the P21/c LaTaO4(100)/Fm-3m PbTe(110) heterointerface was studied in r²SCAN+rVV10 with HSE06 band edges, where its valence offset (film less substrate) equals -3.08 eV and its conduction offset (film less substrate) equals 1.53 eV. Within r²SCAN with HSE06 band edges, a-ZrO2 with a Hf3Sb overlayer (remark: a learned potential made the glass; doubtful) is found to have a hole barrier of 4.21 eV. Within r²SCAN+rVV10, the P-4m2 InGaSb2(100) [zincblende (110)]/Fm-3m BaTe(100) interface is found to have a work of separation of 0.341 J/m², a shortest distance across of 3.03 Å and an interface dipole of 0.983 eV. a-ZrO2 with an AuTi overlayer was studied in DFT (r2SCAN) (remark: a learned potential made the glass), where its work function of the parted electrode equals 3.71 eV and its unrelaxed work of separation equals 2.93 J/m². I-42d MgGeP2(001) on P4/nmm SnO(001) was studied in r²SCAN+rVV10 with HSE06 band edges, where its valence offset (film less substrate) equals -0.841 eV and its conduction offset (film less substrate) equals 1.00 eV. the F-43m CdS(110)/I-42d ZnSnP2(110) heterointerface was studied in r²SCAN+rVV10 with HSE06 band edges, where its valence offset (film less substrate) equals -1.00 eV and its conduction offset (film less substrate) equals -0.610 eV. Within r²SCAN+rVV10 with HSE06 band edges, the P-421m BaTe3(001)/I-42d AgAlS2(101) heterointerface is found to have a valence offset (film less substrate) of 0.528 eV and a conduction offset (film less substrate) of -1.28 eV. Fm-3m NbN(100) on P2/c ScNbO4(010) was studied in r²SCAN+rVV10, where its shortest distance across equals 2.15 Å and its interface dipole equals -0.221 eV. Fm-3m HfO2(110) on F-43m ZnTe(110) was studied in r²SCAN+rVV10, where its work of separation equals 0.801 J/m², its shortest distance across equals 1.85 Å and its interface dipole equals -1.45 eV. Within r²SCAN+rVV10 with HSE06 band edges, the P21/c SrNb2O6(010)/Fd-3m Si(110) heterointerface is found to have a valence offset (film less substrate) of -3.81 eV and a conduction offset (film less substrate) of -0.413 eV. Within r²SCAN+rVV10, the I41/amd ThCl4(101)/Pm-3m BaSnO3(110) interface is found to have a work of separation of 1.34 J/m², a shortest distance across of 2.13 Å and an interface dipole of 0.732 eV. R-3m Ba3V2O8(01-12) on F-43m CdTe(110) was studied in r²SCAN+rVV10 with HSE06 band edges, where its valence offset (film less substrate) equals -2.24 eV and its conduction offset (film less substrate) equals 1.81 eV. the Fd-3m Si(110)/F-43m AlSb(110) heterointerface was studied in r²SCAN+rVV10 with HSE06 band edges, where its valence offset (film less substrate) equals 0.228 eV and its conduction offset (film less substrate) equals -0.211 eV. ScSe5 (space group Cmcm) was studied in DFT (r2SCAN), where its shear modulus equals 8 GPa and its Young's modulus equals 21 GPa. Within r²SCAN+rVV10, the P63/mmc Tc(10-11)/Pbca HfO2(010) interface (remark: this method failed a lab check: work of separation) is found to have a work of separation of 2.28 J/m². Within DFT (r2SCAN), the (100) surface plane of cubic spinel ZnGa2O4 is found to have a surface energy of 1.38 J/m². Within r²SCAN+rVV10 with HSE06 band edges, P-3m1 Ag2F(01-11) on P21/m HfSe3(001) (remark: this method failed a lab check: a barrier's change between two metals on one substrate) is found to have an electron barrier of 0.506 eV and a hole barrier of 0.320 eV. Within DFT (r2SCAN), TaNbO4 (space group #80) is found to have a density of 8.00 g/cm³, an energy above competing phases of 47 meV/atom and a cohesive energy of 7.13 eV/atom. Pnnm CaCl2(110) on Pm-3m BaSnO3(110), fit 3 was studied in r²SCAN+rVV10, where its work of separation equals 1.01 J/m², its shortest distance across equals 2.25 Å and its interface dipole equals 1.26 eV. Immm Rb2PtS2(001) on F-43m ZnS(110) was studied in r²SCAN+rVV10 with HSE06 band edges, where its valence offset (film less substrate) equals 2.94 eV and its conduction offset (film less substrate) equals 1.94 eV. Within r²SCAN+rVV10, the F-43m BeTe(110)/Pm-3m SrZrO3(110) interface is found to have a work of separation of 1.78 J/m², a shortest distance across of 1.49 Å and an interface dipole of 1.67 eV. Within r²SCAN+rVV10 with HSE06 band edges, P2/c InNbO4(010) on C2/c Ta2O5(111) is found to have a valence offset (film less substrate) of -0.275 eV and a conduction offset (film less substrate) of -0.0929 eV. Within r²SCAN+rVV10 with HSE06 band edges, monolayer MoSTe stacked on monolayer WTeS is found to have an electron barrier from the lower sheet into the upper of 1.03 eV. Within r²SCAN+rVV10 with HSE06 band edges, the I4/mmm Na4OI2(001)/F-43m GaN(100) heterointerface is found to have a valence offset (film less substrate) of 1.07 eV and a conduction offset (film less substrate) of 1.79 eV.